Computed values

hybrid DFT (HSE06) gives an Ir_{Hf} center in t-hafnium oxide (remark: this charge state isn't settled) a nearest-neighbour distance dNN of Ir (neighbour: O), charge -3 of 2.01 Å and an off-center displacement of Ir (charge state -3) of 1.21 Å.

DFT-PBEsol predicts that the band of the bend of OH bonded to Si (the lower in wavenumber of 2 such; one mode per cell) at the reacting site after the step Hf-O-H* + InMe3 → Hf-O-InMe2* + CH4 (earlier: HfCl4 binds at O-H and loses Cl as HCl, then H2O replaces the grafted group's Cl with OH, releasing HCl (three times)) on α-cristobalite SiO2(101) with 4.9 single silanols per nm² (1.6 nm² cell) (remark: not checked against measurements; noisy force constants; the product may have lower forms; rough, from few k-points) has a total in-plane IR intensity per cell (both components added) of 30 km/mol.